Simulation summary

We ran PBE0-D3(BJ)//ωB97X-D3(BJ) on the gas-phase dissociative electron attachment e⁻ + MoO2Cl(NEt2) → MoOCl(NEt2) + O⁻ (remark: not checked against measurements; a ground state's spin is unsure) and found that its thermodynamic threshold energy at 0 K is 4.97 eV.
We ran CCSD(T)//ωB97X-D3(BJ) on the gas-phase dissociative ionization e⁻ + SnF2Br → SnF2⁺ + Br + 2 e⁻ (remark: not checked against measurements) and found that its thermodynamic threshold energy at 0 K is 12.15 eV.
When the gas-phase dissociative electron attachment e⁻ + PCl2(OEt) → PCl(OEt)⁻ + Cl is calculated with PBE0-D3(BJ)//ωB97X-D3(BJ) (remark: not checked against measurements), the thermodynamic threshold energy at 0 K is 2.57 eV.
When the gas-phase ion-pair formation e⁻ + SnMe3(CH2tBu) → SnMe2(CH2tBu)⁺ + CH3⁻ + e⁻ is calculated with B2GP-PLYP-D3(BJ)//ωB97X-D3(BJ) (remark: not checked against measurements), the thermodynamic threshold energy at 0 K is 8.97 eV.
We ran r2SCAN-D4//ωB97X-D3(BJ) on the gas-phase dissociative ionization e⁻ + NtBu → (CH3)2CN⁺ (rearranged) + CH3 + 2 e⁻ (parent molecule: tert-butylnitrene) (remark: not checked against measurements) and found that its thermodynamic threshold energy at 0 K is 6.99 eV.
When the gas-phase dissociative electron attachment e⁻ + CH2=CMeCOOMe → CH3C(CH2)CO2⁻ + CH3 (parent molecule: methyl methacrylate) is calculated with CCSD(T)//ωB97X-D3(BJ) (remark: not checked against measurements), the thermodynamic threshold energy at 0 K is 0.31 eV.
We ran r2SCAN-D4//ωB97X-D3(BJ) on the gas-phase dissociative ionization e⁻ + TaO(OMe) → TaO + OCH3⁺ (rearranged) + 2 e⁻ (remark: not checked against measurements) and found that its thermodynamic threshold energy at 0 K is 12.07 eV.
We ran PBE0-D3(BJ)//ωB97X-D3(BJ) on the gas-phase reaction e + Mo(CO)₃(PF₃) → CO⁺ + Mo(CO)₂(PF₃) + 2e (remark: not checked against measurements) and found that its thermodynamic threshold energy at 0 K is 15.68 eV.